DFT results

Compound, Case, Theory, Remark, Result
Langmuir–Hinshelwood step acac(a) + HCOOH(a) → Hacac(a) + HCOO(a) over Ru(10-11), "Hacac: acetylacetone (enol), acac: acetylacetonate", harmonic transition-state theory on RPBE//rev-vdW-DF2, -, "200 °C forward rate constant per site at unit coverages, log10(k/s⁻¹) 13.0; 300 °C forward rate constant per site at unit coverages, log10(k/s⁻¹) 13.1; 400 °C forward rate constant per site at unit coverages, log10(k/s⁻¹) 13.1; log10 of the reverse rate constant in s⁻¹ at 300 °C, per site at unit coverages 7.1"
RhCl(CO)2* + Si* → Rh(CO)2* + SiCl* over Rh(111) at an Si precoverage of 9.9 per nm², 1.01 nm² surface supercell, harmonic transition-state theory on optB88-vdW//rev-vdW-DF2, "the same calculation in rev-vdW-DF2 missed its lab check on clean surfaces' barriers; a pose with a barely broken bond is lower; an adsorbed state may be short-lived; it may split as it lands; the surface itself rearranges; the path may rise further; only an estimate, as no saddle converged; may be too fast, as any rise to the separated fragments isn't counted", "200 °C forward rate constant per site at unit coverages, log10(k/s⁻¹) 13.0; 300 °C forward rate constant per site at unit coverages, log10(k/s⁻¹) 13.1; 400 °C forward rate constant per site at unit coverages, log10(k/s⁻¹) 13.1"
reaction Mo(N(CH3)2)4* → Mo(CH3NCH2)(N(CH3)2)3* + H* on Mo(110) precovered with 9.1 NH per nm², 1.75 nm² surface supercell, harmonic transition-state theory on r2SCAN+rVV10//rev-vdW-DF2, "the same calculation in rev-vdW-DF2 missed its lab check on clean surfaces' barriers; the layer rearranges into a higher form than its reference, and a lower one may exist; may be too fast, as any rise to the separated fragments isn't counted", "log10 of the forward rate constant in s⁻¹ at 200 °C 7.8; log10 of the forward rate constant in s⁻¹ at 300 °C 8.6; log10 of the forward rate constant in s⁻¹ at 400 °C 9.2; common logarithm of the reaction probability per surface collision from the gas phase at 300 °C, layer blocking not included -0.1"
surface reaction Ir(CH2CHCH2)2(ads) + H(ads) → Ir(CH2CHCH2)(ads) + CH3CHCH2(ads) on Ir(111), -, harmonic transition-state theory on RPBE//rev-vdW-DF2, "the barrier may be far too high, as the path may not begin at the reactant's lowest pose", "200 °C forward rate constant per site at unit coverages, log10(k/s⁻¹) 1.7; 300 °C forward rate constant per site at unit coverages, log10(k/s⁻¹) 3.7; 400 °C forward rate constant per site at unit coverages, log10(k/s⁻¹) 5.1; log10 of the reverse rate constant in s⁻¹ at 300 °C, per site at unit coverages 1.0"